First-principles data

Task: estimate the r2SCAN result for CaPt2Al (Pmmn).
Answer: n(Pt 5d) per atom summed over filled states 9.3, centre of gravity of the occupied Pt 5d states with respect to the Fermi energy -3.26 eV, n(Al 3p) per atom summed over filled states 2.3 and centre of gravity of the occupied Al 3p states with respect to the Fermi energy -3.59 eV

Q: What does r2SCAN give for NiRu2 (Cmcm)?
A: The n(Ni 3d) per atom summed over filled states is 8.8, the centre of gravity of the occupied Ni 3d states with respect to the Fermi energy is -2.28 eV, the n(Ru 4d) per atom summed over filled states is 7.2 and the centre of gravity of the occupied Ru 4d states with respect to the Fermi energy is -3.43 eV.

Q: What does r2SCAN give for Ce2C3 (I-43d)?
A: The n(Ce 5d) per atom summed over filled states is 2.1, the centre of gravity of the occupied Ce 5d states with respect to the Fermi energy is -3.04 eV, the n(Ce 4f) per atom summed over filled states is 1.0, the centre of gravity of the occupied Ce 4f states with respect to the Fermi energy is -0.63 eV, the n(C 2p) per atom summed over filled states is 2.9 and the centre of gravity of the occupied C 2p states with respect to the Fermi energy is -3.95 eV.

Q: What does r2SCAN give for BaLa2RuO7 (P21/c)?
A: The n(Ba 5p) per atom summed over filled states is 5.9, the barycentre of the filled part of the Ba 5p band referenced to the valence band edge Ev is -11.27 eV, the n(La 5d) per atom summed over filled states is 1.1, the barycentre of the filled part of the La 5d band referenced to the valence band edge Ev is -2.81 eV, the n(La 4f) per atom summed over filled states is 0.2 and the barycentre of the filled part of the La 4f band referenced to the valence band edge Ev is -1.84 eV.

Q: What does r²SCAN+rVV10 give for Tl2CeNp2S6 (C2/m)?
A: The n(Np 6d) per atom summed over filled states is 2.0, the n(Np 5f) per atom summed over filled states is 4.1, the barycentre of the filled part of the Np 5f band referenced to the valence band edge Ev is -0.64 eV, the n(S 3p) per atom summed over filled states is 4.5 and the barycentre of the filled part of the S 3p band referenced to the valence band edge Ev is -2.81 eV.

Task: estimate the r²SCAN+rVV10 result for Y2BiSe (R-3m).
Answer: n(Y 4d) per atom summed over filled states 2.1, n(Bi 6s) per atom summed over filled states 1.6, centre of gravity of the occupied Bi 6s states with respect to the Fermi energy -11.39 eV, n(Bi 6p) per atom summed over filled states 3.8, centre of gravity of the occupied Bi 6p states with respect to the Fermi energy -2.79 eV and n(Se 4p) per atom summed over filled states 4.6

Task: estimate the r2SCAN result for AgAl(SeO4)2 (P-3).
Answer: n(Ag 4d) per atom summed over filled states 10, barycentre of the filled part of the Ag 4d band referenced to the valence band edge Ev -0.65 eV, n(Al 3p) per atom summed over filled states 0.7, barycentre of the filled part of the Al 3p band referenced to the valence band edge Ev -6.29 eV, n(Se 4p) per atom summed over filled states 1.4 and barycentre of the filled part of the Se 4p band referenced to the valence band edge Ev -6.17 eV

Task: estimate the r²SCAN+rVV10 result for CsGa2Bi2 (I4/mmm).
Answer: n(Cs 5p) per atom summed over filled states 6.0, centre of gravity of the occupied Cs 5p states with respect to the Fermi energy -10.05 eV, n(Ga 4s) per atom summed over filled states 1.3, centre of gravity of the occupied Ga 4s states with respect to the Fermi energy -5.76 eV, n(Ga 4p) per atom summed over filled states 1.8 and n(Bi 6s) per atom summed over filled states 1.7

Q: What does r²SCAN+rVV10 give for C10H30N4NiO6 (P-1)?
A: The n(C 2p) per atom summed over filled states is 2.7, the barycentre of the filled part of the C 2p band referenced to the valence band edge Ev is -6.28 eV, the n(O 2p) per atom summed over filled states is 4.8 and the barycentre of the filled part of the O 2p band referenced to the valence band edge Ev is -4.70 eV.

Task: estimate the r2SCAN result for Zr6AgBi (Fmmm).
Answer: n(Bi 6p) per atom summed over filled states 3.6 and centre of gravity of the occupied Bi 6p states with respect to the Fermi energy -3.48 eV

Task: estimate the r²SCAN+rVV10 result for CH6LiN5O5 (P21/c).
Answer: n(H 1s) per atom summed over filled states 0.4 and barycentre of the filled part of the H 1s band referenced to the valence band edge Ev -5.88 eV

Task: estimate the r2SCAN result for Zr3SiC2 (P63/mmc).
Answer: n(Zr 4d) per atom summed over filled states 2.9, n(Si 3p) per atom summed over filled states 2.8, centre of gravity of the occupied Si 3p states with respect to the Fermi energy -2.66 eV, n(C 2p) per atom summed over filled states 3.3 and centre of gravity of the occupied C 2p states with respect to the Fermi energy -3.13 eV

Q: What does r²SCAN+U+rVV10 give for MnInIBr2 (P21/m)?
A: The n(Mn 3d) per atom summed over filled states is 5.2, the barycentre of the filled part of the Mn 3d band referenced to the valence band edge Ev is -4.28 eV, the n(In 5s) per atom summed over filled states is 1.8, the barycentre of the filled part of the In 5s band referenced to the valence band edge Ev is -3.21 eV, the n(In 5p) per atom summed over filled states is 1.1 and the n(I 5p) per atom summed over filled states is 5.4.

Q: What does r2SCAN give for La2Fe2Ge2N (C2/m)?
A: The n(La 5d) per atom summed over filled states is 2.0, the centre of gravity of the occupied La 5d states with respect to the Fermi energy is -2.65 eV, the n(La 4f) per atom summed over filled states is 0.2, the centre of gravity of the occupied La 4f states with respect to the Fermi energy is -1.94 eV, the n(Fe 3d) per atom summed over filled states is 6.5 and the centre of gravity of the occupied Fe 3d states with respect to the Fermi energy is -2.93 eV.

Q: What does r²SCAN+rVV10 give for Ba2ICl3 (P-4m2)?
A: The n(Ba 5p) per atom summed over filled states is 6.0, the barycentre of the filled part of the Ba 5p band referenced to the valence band edge Ev is -11.54 eV, the n(I 5p) per atom summed over filled states is 5.7, the barycentre of the filled part of the I 5p band referenced to the valence band edge Ev is -0.93 eV, the n(Cl 3p) per atom summed over filled states is 5.8 and the barycentre of the filled part of the Cl 3p band referenced to the valence band edge Ev is -1.93 eV.

Task: estimate the r²SCAN+U result for CeYAc2O6 (P21/c).
Answer: n(Ce 5d) per atom summed over filled states 1.2, barycentre of the filled part of the Ce 5d band referenced to the valence band edge Ev -4.96 eV, n(Ce 4f) per atom summed over filled states 1.2, barycentre of the filled part of the Ce 4f band referenced to the valence band edge Ev -0.49 eV, n(Y 4d) per atom summed over filled states 1.2 and barycentre of the filled part of the Y 4d band referenced to the valence band edge Ev -4.90 eV

Task: estimate the r2SCAN result for Rb2Pa(PO4)2 (P-3).
Answer: n(Rb 4p) per atom summed over filled states 6.0, barycentre of the filled part of the Rb 4p band referenced to the valence band edge Ev -12.16 eV, n(Pa 6d) per atom summed over filled states 1.4, barycentre of the filled part of the Pa 6d band referenced to the valence band edge Ev -7.12 eV, n(Pa 5f) per atom summed over filled states 1.8 and barycentre of the filled part of the Pa 5f band referenced to the valence band edge Ev -2.16 eV

Q: What does r²SCAN+rVV10 give for CsAg2SbCl6 (R3)?
A: The n(Cs 5p) per atom summed over filled states is 6.0, the barycentre of the filled part of the Cs 5p band referenced to the valence band edge Ev is -7.34 eV, the n(Ag 4d) per atom summed over filled states is 9.9, the barycentre of the filled part of the Ag 4d band referenced to the valence band edge Ev is -1.94 eV, the n(Sb 5s) per atom summed over filled states is 1.9 and the barycentre of the filled part of the Sb 5s band referenced to the valence band edge Ev is -7.76 eV.

Task: estimate the r²SCAN+rVV10 result for Tl2YP2S7 (C2/c).
Answer: n(Tl 6s) per atom summed over filled states 2.0, barycentre of the filled part of the Tl 6s band referenced to the valence band edge Ev -3.70 eV, n(Tl 6p) per atom summed over filled states 0.8, n(Y 4d) per atom summed over filled states 1.7, n(P 3p) per atom summed over filled states 2.9 and n(S 3p) per atom summed over filled states 4.6

Q: What does r2SCAN give for CaZn2Ge2 (P4/nmm)?
A: The n(Zn 3d) per atom summed over filled states is 10, the centre of gravity of the occupied Zn 3d states with respect to the Fermi energy is -8.01 eV, the n(Ge 4s) per atom summed over filled states is 1.7, the centre of gravity of the occupied Ge 4s states with respect to the Fermi energy is -8.84 eV, the n(Ge 4p) per atom summed over filled states is 3.8 and the centre of gravity of the occupied Ge 4p states with respect to the Fermi energy is -3.24 eV.

Q: What does r2SCAN give for Hf4IrAu (P4/mmm)?
A: The n(Hf 5d) per atom summed over filled states is 3.0, the centre of gravity of the occupied Hf 5d states with respect to the Fermi energy is -2.03 eV, the n(Ir 5d) per atom summed over filled states is 8.0, the centre of gravity of the occupied Ir 5d states with respect to the Fermi energy is -3.49 eV, the n(Au 5d) per atom summed over filled states is 9.5 and the centre of gravity of the occupied Au 5d states with respect to the Fermi energy is -5.33 eV.

Q: What does r2SCAN give for La3NiGa3 (C2/m)?
A: The n(La 5d) per atom summed over filled states is 2.1, the centre of gravity of the occupied La 5d states with respect to the Fermi energy is -1.69 eV, the n(La 4f) per atom summed over filled states is 0.1, the centre of gravity of the occupied La 4f states with respect to the Fermi energy is -1.10 eV, the n(Ni 3d) per atom summed over filled states is 8.8 and the centre of gravity of the occupied Ni 3d states with respect to the Fermi energy is -1.76 eV.

Q: What does r2SCAN give for Ti6InSb (Amm2)?
A: The n(Sb 5s) per atom summed over filled states is 1.5, the centre of gravity of the occupied Sb 5s states with respect to the Fermi energy is -10.67 eV, the n(Sb 5p) per atom summed over filled states is 3.8 and the centre of gravity of the occupied Sb 5p states with respect to the Fermi energy is -4.07 eV.

Task: estimate the r2SCAN result for TaPd8Au2 (C2/m).
Answer: n(Ta 5d) per atom summed over filled states 3.5, centre of gravity of the occupied Ta 5d states with respect to the Fermi energy -3.61 eV, n(Pd 4d) per atom summed over filled states 9.3, centre of gravity of the occupied Pd 4d states with respect to the Fermi energy -2.84 eV, n(Au 5d) per atom summed over filled states 9.7 and centre of gravity of the occupied Au 5d states with respect to the Fermi energy -4.22 eV

Task: estimate the r2SCAN result for InGa2Sn2 (I4/mmm).
Answer: n(Ga 4p) per atom summed over filled states 2.1, centre of gravity of the occupied Ga 4p states with respect to the Fermi energy -3.64 eV, n(Sn 5s) per atom summed over filled states 1.4, centre of gravity of the occupied Sn 5s states with respect to the Fermi energy -6.87 eV, n(Sn 5p) per atom summed over filled states 2.3 and centre of gravity of the occupied Sn 5p states with respect to the Fermi energy -3.38 eV

Q: What does r²SCAN+rVV10 give for BaRhIrSb2 (I-4m2)?
A: The n(Sb 5s) per atom summed over filled states is 1.7, the centre of gravity of the occupied Sb 5s states with respect to the Fermi energy is -10.17 eV, the n(Sb 5p) per atom summed over filled states is 3.7 and the centre of gravity of the occupied Sb 5p states with respect to the Fermi energy is -3.88 eV.

Task: estimate the r2SCAN result for La8Zn2Al (C2/m).
Answer: n(Al 3p) per atom summed over filled states 2.1 and centre of gravity of the occupied Al 3p states with respect to the Fermi energy -1.30 eV

Q: What does r²SCAN+rVV10 give for Rb2ZrAs2S6 (P-3)?
A: The n(Rb 4p) per atom summed over filled states is 6.0, the barycentre of the filled part of the Rb 4p band referenced to the valence band edge Ev is -10.05 eV, the n(Zr 4d) per atom summed over filled states is 2.5, the n(As 4s) per atom summed over filled states is 1.8, the barycentre of the filled part of the As 4s band referenced to the valence band edge Ev is -10.02 eV and the n(As 4p) per atom summed over filled states is 2.8.

Q: What does r2SCAN give for WNi12Ge3 (P4/mmm)?
A: The n(W 5d) per atom summed over filled states is 5.0, the centre of gravity of the occupied W 5d states with respect to the Fermi energy is -4.24 eV, the n(Ni 3d) per atom summed over filled states is 8.9, the centre of gravity of the occupied Ni 3d states with respect to the Fermi energy is -2.39 eV, the n(Ge 4s) per atom summed over filled states is 1.5 and the centre of gravity of the occupied Ge 4s states with respect to the Fermi energy is -10.12 eV.

Q: What does r2SCAN give for Tl2Ra3O5Cl2 (I4/mmm)?
A: The n(Tl 6s) per atom summed over filled states is 0.8, the centre of gravity of the occupied Tl 6s states with respect to the Fermi energy is -5.77 eV, the n(Tl 6p) per atom summed over filled states is 0.8, the centre of gravity of the occupied Tl 6p states with respect to the Fermi energy is -3.47 eV, the n(O 2p) per atom summed over filled states is 5.1 and the centre of gravity of the occupied O 2p states with respect to the Fermi energy is -1.92 eV.

Task: estimate the r²SCAN+rVV10 result for C28H22Cl4N2Pt (P-1).
Answer: n(C 2p) per atom summed over filled states 2.8, barycentre of the filled part of the C 2p band referenced to the valence band edge Ev -4.18 eV, n(Cl 3p) per atom summed over filled states 5.4 and barycentre of the filled part of the Cl 3p band referenced to the valence band edge Ev -1.93 eV

Task: estimate the r2SCAN result for La2Mg3Zn3Ge3 (P-62m).
Answer: n(La 5d) per atom summed over filled states 2.5, centre of gravity of the occupied La 5d states with respect to the Fermi energy -2.54 eV, n(La 4f) per atom summed over filled states 0.2, centre of gravity of the occupied La 4f states with respect to the Fermi energy -1.75 eV, n(Zn 3d) per atom summed over filled states 10 and centre of gravity of the occupied Zn 3d states with respect to the Fermi energy -7.88 eV